r2SCAN run on SrCaPb (Pnma) finished: static dielectric constant = 24.1
r2SCAN and r2SCAN+rVV10 run on HgZnSe2 (P-4m2) finished: static dielectric constant = 17.4
r2SCAN run on Nd2Ta2O7Cl2 (C2/m) finished: static dielectric constant = 23.7
r2SCAN+U and HSE06 run on Na2Fe(SO4)F3 (P21/m) finished: static dielectric constant = 8.2
r2SCAN run on Na3AgS2 (Ibam) finished: static dielectric constant = 6.4
r2SCAN and r2SCAN+rVV10 run on K3VS4 (Pnma) finished: static dielectric constant = 8.0
r2SCAN run on KNbF6 (P42/mcm) (remark: has imaginary modes) finished: static dielectric constant = 7.8
r2SCAN run on CsSi(P2O7)F (P21) finished: static dielectric constant = 5.7
r2SCAN+U and HSE06 run on VMo2S4 (C2/m) finished: static dielectric constant = 13.1
r2SCAN run on Rb3VO(CO3)(O2)2 (Cm) finished: static dielectric constant = 6.5
r2SCAN run on BiSiF7 (P21) finished: static dielectric constant = 11.0
r2SCAN+U and HSE06 run on AgNiInF6 (P-31c) finished: static dielectric constant = 5.8
r2SCAN run on CsTlO2 (R-3m) finished: static dielectric constant = 16.4
r2SCAN+U and HSE06 run on NiP2O6 (C2/c) finished: static dielectric constant = 5.8
r2SCAN+U and HSE06 run on KZrVF7 (Pnna) finished: static dielectric constant = 7.6
r2SCAN run on CsY(SeO3)2 (Pa-3) finished: static dielectric constant = 9.2